Computed values

Q: What does r2SCAN ΔSCF on r2SCAN+rVV10 geometries give for an O atom (bonded to C, and to Al of the surface) of intact adsorbed acetic acid on AlN(0001) with 75% F coverage relative to the top-layer Al sites (adsorption density 1.00 nm⁻²) (remark: its lab check passed, but had no case like this; the slab has an unscreened polarization field; the slab's own field lowers the top's lines by roughly 0.55 eV against the substrate's; a bond of the surface opens)?
A: The core-level O 1s binding energy (from the vacuum level of the adsorbate-free surface, calibrated to one measured line) is 540.11 eV.

Task: estimate the HISS result for O interstitial near the amorphous HfO<sub>2</sub>/amorphous InGa<sub>3</sub>Zn<sub>2</sub>O<sub>8</sub> interface (a-HfO<sub>2</sub> side, 3.4 Å from interface 2, nearest neighbors 2 Hf and 1 O (q = +2), 3 Hf (q = -2)) (remark: one site in one model; includes a wider rearrangement of the stack; the defect moves or rebonds away from this site; not converged with the cell's size; its depth differs with its charge; the same calculation in HSE06 missed its lab check).
Answer: transition level above valence band of amorphous InGa3Zn2O8 (+1/-2) 2.08 eV

Task: estimate the r2SCAN meta-GGA result for a Zn atom (bonded to 4 O; 2.56 Å from the defect) at interstitial H (charge -1; as a hydroxyl; nearest metals Zn at 2.4 Å, Zn at 2.6 Å, Zn at 2.6 Å, Zn at 2.6 Å and Zn at 2.7 Å) in amorphous oxide of Ga and Zn in the atomic ratio 1:2 (remark: such values missed their lab check; a learned potential made the glass; metals trap two of the electrons, and in HSE06 such forms are almost never as stable as charge +1; includes a lasting rearrangement of the glass; the sign means little, as η is near 1).
Answer: quadrupole coupling C_Q of ⁶⁷Zn -24.9 MHz and field-gradient asymmetry η 0.93

Task: estimate the r2SCAN+rVV10 result for bare buckled-dimer Ge(100), p(2×2) cell, following sulfur adsorption to 9.4 × 10¹⁴ cm⁻² (in-plane supercell area: 1.28 nm2) (remark: a rebuilt layer, which a real surface needn't reach).
Answer: mean Bader charge before the modification (lifted surface Ge bonded to 3 S of the added atoms) 0.03 e and mean Bader charge after the modification (lifted surface Ge bonded to 3 S of the added atoms) 0.92 e